Computed values

ferroelectric lithium tantalate in R3c, #161, Cu replacing Li by r²SCAN => QTAIM charge of the Cu atom with the defect in the +4 charge state 1.55 e, QTAIM charge of the Cu atom with the defect in the +3 charge state 1.50 e, QTAIM charge of the Cu atom with the defect in the +2 charge state 1.46 e, QTAIM charge of the Cu atom with the defect in the +1 charge state 1.25 e, QTAIM charge of the Cu atom with the defect in the 0 charge state 0.80 e
solute Mn at the Mo(110)/bcc-Ta(110) CSL heterointerface, one solute atom per 0.63 nm², matched at 9:8 surface cells, rotated by 19.5°, Ta strained by 1.1% and 1.1% by GGA-PBEsol (remark: the same calculation in r2SCAN missed its lab check; an idealized interface, with no sites tried inside the Ta; an atom of the conductor has entered the other material) => effect of solute on work of separation, per solute atom, Rice-Wang (positive = cohesion-enhancing, negative = embrittling), Mo-side fracture surface carrying the solute 0.01 eV
one W atom replacing one Si atom 4.6 Å under the Si-terminated (111) face of NiSi2, W relaxes off the site by BEEF-vdW on rescaled rev-vdW-DF2 geometries (remark: the same calculation in rev-vdW-DF2 missed its lab check on pure metals) => formation energy of substitutional W on the Si site (referenced to the elemental solids) 1.28 eV
polar orthorhombic HfO2 (space group 29) with cation-site Nd at 6.25% and compensating O vacancies on 1.56% of the O sublattice, (001) film at -2% biaxial strain, one quasi-random Hf30Nd2O63 cell by GGA-PBEsol (remark: not checked against measurements) => a-axis lattice parameter 5.149 Å, b-axis lattice constant 4.940 Å, c 5.151 Å
clean TiO2 anatase (101), ordered monolayer of the phosphonic acid C2H7O3P (R-PO(OH)2 → RPO3H* + H*, R = ethyl, H* on a surface anion), 5.17 molecules per nm², 2 per cell by rev-vdW-DF2 (remark: this kind of calculation missed its lab check; such changes were mostly too negative; protons moved, so the layer isn't quite the equation's product) => Φ_coated − Φ_uncoated (step in E_vac at zero band bending) -1.58 eV
the gas-phase dissociative electron attachment e⁻ + MoCpH2 → MoCpH⁻ + H by PBE0-D3(BJ)//ωB97X-D3(BJ) (remark: not checked against measurements) => E_th (thermochemical, 0 K) 1.84 eV
free pair of neutral manganese and barium atoms, lowest electronic state found, the interaction energy over the bare nuclei's repulsion by scalar-relativistic r2SCAN (remark: not checked against measurements) => screening function Φ(R = 0.7 Å) 0.0227, screening function Φ(R = 0.8 Å) 0.0160, screening function Φ(R = 0.9 Å) 0.0110, screening function Φ(R = 1 Å) 0.00749, screening function Φ(R = 1.1 Å) 0.00520, screening function Φ(R = 1.2 Å) 0.00366
OH⁻ attack on cluster-modeled low-k organosilicate (SiF3-CH3) in water with Si-C bond rupture, 6 further explicit waters, etchant at 1 mol/L, associative path by LC-ωPBE-D3(BJ)/SMD//B3LYP-D4 (remark: this method missed its lab check; the change with temperature is unreliable) => log₁₀(k_TST/s⁻¹) per bond (80 °C, [etchant] = 1 M) -7.3
SiH2Cl2* dissociation to SiHCl2* + H* at the (321) surface of molybdenum by rev-vdW-DF2 (remark: this method missed its lab check; it probably has a faster way to split; the saddle is mainly another motion than the bond's breaking; further bonds break past the saddle) => E_a from the adsorbed reactant 0.07 eV, TS energy vs. gas-phase reactant -0.76 eV
α-quartz SiO2 in P3221, Ga on Si's site next to N on O's site, charge 0, spin 1, about C1 symmetry by HSE => net unpaired spin on all gallium atoms combined 0.00 electrons, net unpaired spin on all nitrogen atoms combined 1.82 electrons, net unpaired spin on all oxygen atoms combined 0.17 electrons, net unpaired spin on all silicon atoms combined 0.01 electrons
the gas-phase reaction BEt2 → BEt + Et by ωB97M(2)//PBE0-D3(BJ) (remark: not checked against measurements) => reaction enthalpy for bond cleavage at 298 K 307.4 kJ mol⁻¹
unsupported 3-cation-layer Hf0.5Zr0.5O2 (101) slab cleaved from the tetragonal P42/nmc phase, indexed on a 3.6 × 3.6 × 5.2 Å cell, Hf and Zr in alternate planes, with 4 × (O replaced by 2 F) on each face per 45 Å² cell by r2SCAN+rVV10 (remark: not checked against measurements; the film left that phase as it relaxed, and what it became depends on the search; the phase may yet survive in DFT) => average cation Bader charge in cation layer 1 (counted from the surface with the higher vacuum level) 2.74 e, average cation Bader charge in cation layer 2 (counted from the surface with the higher vacuum level) 2.67 e, average cation Bader charge in cation layer 3 (counted from the surface with the higher vacuum level) 2.75 e